Calculated properties

RhTe6I3 [R-3c] / r2SCAN+rVV10 / m_e* 0.32 m_0
La5Rh2In [I4/mcm] / r²SCAN / plasma frequency 2.34 eV / root-mean-square Fermi velocity 2.77 ×10⁵ m/s / λ × ρ_0 27.4 ×10⁻¹⁶ Ω m² / lowest plasma frequency ω_p 1.86 eV / ω_p,max 2.54 eV / electrical resistivity times electron mean free path (ρ·λ) for transport along the best axis 23.7 ×10⁻¹⁶ Ω m²